crystal  space group  system  theory  remark  result
Ir7In  Fm-3m  neutral Ir-on-In antisite, 32-atom cell, In-rich  DFT (r2SCAN)  doubtful  E_form -0.02 eV
Au₃MgZn₄  C2/m  (010) surface, 7.3 Å thick layer  BEEF-vdW  doubtful: it includes the strain energy of another functional's geometry  surface energy 0.98 J m-2
HfS₃TeZr  P3̄m1  S_Hf⁰ center, supercell of 36 atoms  r2SCAN+D3(BJ)  -  average DOS within approximately ±0.4 eV of the Fermi level 0.270 states/eV per atom
Sc2NiAs  -  (010) film, about 9 Å thick (on the ordered crystal's own axes)  DFT-PBEsol  -  a 3.821 angstrom; b-axis lattice constant 9.853 angstrom; mean nearest-neighbor separation 2.536 angstrom; vertical height h between the lowest and highest atoms 7.550 angstrom